With DFT (r2SCAN), we obtain for the (11-23) facet of rhombohedral Ca2MgPd3 (R-3m) a work function Φ of 3.21 eV.

With DFT (r2SCAN), we obtain for the (112) facet of orthorhombic Mg3W2Mo3N10 (Cmcm) a work function Φ of 4.99 eV.

Calculations on the (110) facet of tetragonal CaBe2Zn9 (I4_1/amd) with DFT (r2SCAN) yield a work function Φ of 3.93 eV.

With DFT (r2SCAN), we obtain for the (221) facet of cubic AgZn3 (Pm-3m) a work function Φ of 4.37 eV.

Calculations on the (310) facet of C1b MnAuSn with DFT (r2SCAN) yield a work function Φ of 4.42 eV.

With DFT (r2SCAN), we obtain for the (10-2) facet of monoclinic MoReSi2 (P2_1) a work function Φ of 4.47 eV.

With DFT (r2SCAN), we obtain for the (110) facet of monoclinic BaRu2O8 (C2/m) a work function Φ of 5.95 eV.

With DFT (r2SCAN), we obtain for the (110) facet of orthorhombic TiNiP (Pnma) (NM calculation) a work function Φ of 4.30 eV.

With DFT-PBEsol, we obtain for the (11-24) facet of hexagonal ordered Hf0.5Zr0.5Be2 (P6/mmm) a work function Φ of 3.89 eV.

With DFT (r2SCAN), we obtain for the (001) facet of tetragonal Tm2BiO2 (I4/mmm) a work function Φ of 5.35 eV.

Calculations on the (001) facet of TiAl3-type TaPd3 with DFT (r2SCAN) yield a work function Φ of 4.25 eV.

With DFT (r2SCAN), we obtain for the (01-12) facet of rhombohedral trinickel carbide (NM calculation) a work function Φ of 4.64 eV.

Calculations on the (114) facet of tetragonal TiPd3Pt4 (I4/mmm) with DFT (r2SCAN) yield a work function Φ of 5.23 eV.

With DFT (r2SCAN), we obtain for the (10-11) facet of rhombohedral CaNiAl4Ge2 (R-3m) (NM calculation) a work function Φ of 3.60 eV.

Calculations on the (001) facet of tetragonal Ag2ZnIn7 (I4/mmm) with DFT (r2SCAN) yield a work function Φ of 4.14 eV.

With DFT (r2SCAN), we obtain for the (211) facet of orthorhombic YZn3 (Pnma) a work function Φ of 3.80 eV.

Experiment gives Zr (P63/mmc) a work function of 4 eV (polycrystal, preferred literature value). Calculations on the (11-22) surface of ω-Zr (P6/mmm) with r2SCAN+D4 yield a work function Φ of 3.66 eV.

Calculations on the (010) facet of orthorhombic YGa (Cmcm) with DFT (r2SCAN) yield a work function Φ of 2.91 eV.

Calculations on the (01-12) facet of trigonal Sc2MoC2Se (P-3m1) with DFT (r2SCAN) yield a work function Φ of 3.78 eV.

Calculations on the (112) surface of SrIr2As2 (P4/nmm) with DFT (r2SCAN) yield a work function Φ of 3.87 eV.

With DFT (r2SCAN), we obtain for the (10-10) facet of hexagonal Ti5Si3C (P6_3/mcm) a work function Φ of 4.57 eV.

With DFT (r2SCAN), we obtain for the (10-10) facet of Ni3Sn-type Ti3In a work function Φ of 4.22 eV.

Calculations on the (331) surface of In8GeO8 (Fm-3m) with DFT-PBEsol yield a work function Φ of 4.44 eV.

Calculations on the (001) facet of triclinic KHg (P-1) with DFT (r2SCAN) yield a work function Φ of 1.97 eV.